Calculated properties

Compound; Symmetry; Method; Magnetic moment per atom [μB per atom]
tetragonal Lu2MgPd3; P4/mmm, tetragonal; DFT-PBEsol; 0.00
HfTa15O35; P1; DFT-r2SCAN; 0.00
Ra2LaTaO6; R-3; DFT-HSE06; 0.00
trigonal LiGaF3; P-31m, trigonal; DFT-r2SCAN; 0.00
cubic Lu2CdTe4; Fd-3m, cubic; r2SCAN+rVV10; 0.00
rhombohedral ZrNbN2; R-3m, rhombohedral; DFT-r2SCAN; 0.00
triclinic Zr5Po3Cl22; P1, triclinic; HSE06+D3; 0.00
monoclinic As2TeS2; P21/c, monoclinic; r2SCAN+rVV10; 0.00
tetragonal Cs2Pt2Bi2I; I4/mmm, tetragonal; r2SCAN+rVV10; 0.00
orthorhombic LiSnTeI; Pmm2, orthorhombic; r2SCAN+rVV10; 0.00
orthorhombic mercuric bromoiodide; Cmc21, orthorhombic; HSE06+D3; 0.00
monoclinic magnesium chlorite; C2/c, monoclinic; r2SCAN+rVV10; 0.00
tetragonal Zr2GaSb3; P-4m2, tetragonal; DFT-r2SCAN; 0.00
Sr2GaTaO6; Fm-3m; DFT-r2SCAN; 0.00
orthorhombic CsTiOF3; Pmmm, orthorhombic; r2SCAN+rVV10; 0.00
monoclinic Ge3TeI2Br2; C2, monoclinic; DFT-r2SCAN; 0.00
hexagonal CaAlSi; P-6m2, hexagonal; DFT-r2SCAN; 0.00
PtPb4; P4/nbm; r2SCAN+rVV10; 0.00
ZrBr2Cl; Cmcm; r2SCAN+rVV10; 0.00
trigonal Ti2PoO6; P-31m, trigonal; r2SCAN+rVV10; 0.00
tetragonal Ag2MgI4; I-42m, tetragonal; r2SCAN+rVV10; 0.00
tetragonal LiNi4O5; I4/m, tetragonal; DFT-r2SCAN; 0.00
rhombohedral TlCuTa2Se4; R3m, rhombohedral; DFT-r2SCAN; 0.00
LiMgIr2; Imm2; DFT-r2SCAN; 0.00